Calculated properties

According to RPBE-D3//r2SCAN+rVV10, H₂O₂ adsorbed at the bare (0001) face of α-Al₂O₃ (molecularly adsorbed at 0.73 per nm²) has an adsorbate binding energy Eb (more negative = stronger binding) of -1.33 eV.

At the r2SCAN molecular dynamics level, the recoil ejection of Si(OH) from the surface of Si(111), with one OH on each top Si atom (entire Si(OH) fragment knocked perpendicularly away from the surface, initially held by 3 Si–Si bonds with its Si atom 2.15 Å lower than the highest atom, lateral cell area 1.15 nm², 0 K) (remark: not checked against measurements) shows an estimated outward translational kinetic energy of emitted Si(OH) far from the surface, given a recoil of 7.871 eV of 0.41 eV and an estimated outward translational kinetic energy of emitted Si(OH) far from the surface, given a recoil of 8.853 eV of 1.51 eV.

At the PBEsol + Boltzmann transport with a constant mean free path level, ScPtIn [P6̄2m] (r2SCAN-optimized geometry) (remark: the same calculation in r2SCAN missed its lab check; so anisotropic that a polycrystal's value can lie far from the mean) shows a Hall carrier concentration nH at 295 K (from the magnitude of the mean RH) of 1.36 ×10²² cm⁻³ and a Hall-effect mobility at 295 K per nm of carrier mean free path of 3.05 cm²/(V s).

According to PBEsol ΔSCF on r2SCAN+rVV10 geometries, an O atom (in C13H17HfO4; bonded to 2 O) of the adsorbed product of the step O-Hf(MeCp)2(OMe)* + O3 → O-Hf(MeCp)(OMe)(MeCpO3)* (earlier: Hf(MeCp)2Me(OMe) binds at O-H and loses Me as CH4) on α-cristobalite SiO₂(101) slab with single (Q3) silanols at a coverage of 4.9 nm⁻² (θ = 0.61 nm⁻²) (remark: its lab check passed, but had no case like this; the product may have lower forms; less sure, as electrons probably drifted into a level that the hole pulls down) has a binding energy Eb of the oxygen 1s level with respect to the vacuum level of the surface without adsorbates (calibrated to one measured line) of 540.16 eV and a ΔEB(O 1s) relative to the substrate line of 2.21 eV.

According to B3LYP-D4/C-PCM, the transition state in the aqueous cleavage of the Hf-N bond of Hf(OH)3-NHHf(OH)3 (a cluster model of the oxidised surface of a nitride of Hf) by water (3 further explicit waters, in pure water, hydrolysis; at this point: Hf-N breaks) has a Hf–N distance to the leaving group of 3.402 Å and an imaginary frequency magnitude of 96 1/cm.

At the rev-vdW-DF2 level, one B-for-Si substitution 1.5 Å deep in CoSi₂(111) with Si termination shows a height h of B above the top atoms of the bare surface of -0.67 Å, a displacement Δr of B from its nominal lattice site of 0.79 Å, a r(B–nearest Co) of 2.12 Å, a r(B–nearest Si) of 2.23 Å, a Bader charge of the boron atom of -0.40 e and a largest shift in a host atom's position of 0.20 Å.

At the r2SCAN-D4//ωB97X-D3(BJ) level, the gas-phase dissociative ionization e⁻ + InH(OH) → InH⁺ + OH + 2 e⁻ (remark: not checked against measurements) shows a thermochemical onset at 0 K of 10.45 eV.

According to DFT-r2SCAN, polar orthorhombic (Pca21) ZrO₂ with Cd on 3.12% of the cation sites and compensating vacancies on 1.56% of the O sites (zero stress, single Zr₃₁CdO₆₃ SQS cell, homogeneous polarization switching with polar and spacer layers interchanged) (remark: the same calculation in r2SCAN+rVV10 missed its lab check; real films switch at far lower fields) has a forward intrinsic coercive field (maximum-slope estimate from the switching path) of 8.6 MV/cm and an intrinsic coercive field from the maximum slope of the switching path, backward of 7.6 MV/cm.

According to PBEsol + dilute-defect thermodynamics, a missing silicon atom in calcium disilicide (CaSi₂) [R3̄m] (Wyckoff multiplicity 6, site symmetry 3m, lowest-energy configuration found) (remark: the same calculation in r2SCAN missed its lab check on diffusion in compounds) has an apparent defect formation energy at 300 °C, stoichiometric composition of 1.08 eV, an effective formation energy at 300 °C with 0.2 at.% excess Ca of 0.00 eV and an effective formation energy at 300 °C with 0.2 at.% excess Si of 1.50 eV.

At the r2SCAN+rVV10 level, Pca2₁ HfO₂ with 3.12% Si on the cation sites (zero stress, single Hf₃₁SiO₆₄ SQS, single domain, axis 1 ∥ long axis, axis 3 ∥ P (fluorite reference)) (remark: not checked against measurements) shows an elastic modulus C11 of 354 GPa, an elastic modulus C22 of 389 GPa, an elastic modulus C33 of 401 GPa, an elastic modulus C23 of 130 GPa, an elastic modulus C13 of 104 GPa and an elastic modulus C12 of 127 GPa.

At the RPBE on rescaled r2SCAN geometries level, one hydrogen atom introduced into the amorphous Ta₅₀N₃₂O₁₈ structure (in one cell, at the most stable site, with nearby atoms Ta 1.94, Ta 1.97, O 2.28 Å away, without zero-point energy) (remark: not checked against measurements; a learned potential made the glass) shows a solution energy per atom at the energetically most favourable site, relative to H₂(g) of -0.21 eV.

At the HSE06 on r2SCAN+rVV10 geometries level, cation-deficient wurtzite Al₀.₇₅Sc₀.₂₅N with 2.08% of cation sites vacant to compensate O on 6.25% of anion sites ((0001) film, 0% epitaxial strain, one Al₃₅Sc₁₂N₄₅O₃ SQS supercell) (remark: this method missed its lab check) shows a calculated band gap (counting any defect levels) of 4.62 eV.

According to DFT-PBEsol, polar orthorhombic (Pca21) Hf0.5Zr0.5O2 with Ti on 6.25% of the cation sites ((111) film at +1% biaxial strain, one quasi-random Hf15Zr15Ti2O64 cell, uniform polarization reversal with the polar and spacer layers swapping roles) (remark: not checked against measurements; another path to the same state is lower) has a polarization reversal barrier of 63.3 meV per formula unit.

According to transition-state theory on r2SCAN+rVV10, the reaction O-H* + Ru(tmm)(CO)3 → O-Ru(CO)3(tmm·H)* (Ru(tmm)(CO)3 = tricarbonyl(trimethylenemethane)ruthenium) at a full inhibitor layer of butanal (bound by butanal + H* → C4H9O*; 3.0 per nm²), less one molecule per cell, on hydroxylated m-ZrO₂(1̄11) with 4.5 × 10¹⁴ bridging OH/cm² (1.33 nm² surface unit cell, gas-phase pressure of 10 Pa) (remark: not checked against measurements; from a constrained structure, not a true saddle; the true top may be higher; with estimated vibrations) has an Arrhenius activation energy of the surface reaction starting from the adsorbed state at 250 °C of 1.16 eV, a log10(A / s⁻¹) for the reaction from the adsorbed state at 250 °C of 14.0, a log10 of the forward rate constant from the adsorbed state (s⁻¹) at 250 °C of 2.8, a base-10 logarithm of the reverse rate coefficient in s⁻¹ at 250 °C of 6.1 and a log10 of the forward rate per site in s⁻¹ at 250 °C, ignoring the reverse reaction of -2.4.

According to RPBE//rev-vdW-DF2, SiH₃-covered W(110) (lateral cell area: 1.14 nm²) has an average formation energy per adsorbate at a coverage of 0.9 nm⁻², relative to gas-phase SiH₄ and H₂ of -1.83 eV, an average formation energy per adsorbate at a coverage of 3.5 nm⁻², relative to gas-phase SiH₄ and H₂ of -2.00 eV and an average formation energy per adsorbate at a coverage of 4.4 nm⁻², relative to gas-phase SiH₄ and H₂ of -1.87 eV.

According to optB86b-vdW, an AbA-CbC-stacked bilayer of Janus WSSe (S-W-Se, bottom to top) on WSe₂ (stacking listed bottom to top, anions in uppercase, layers strained to a common in-plane lattice constant) (remark: not checked against measurements; sensitive to the choice of valence shells) has a total energy minus that of the AbA BaB stacking sequence of 18.68 meV per unit cell and an interlayer distance between facing atomic planes of 3.192 Å.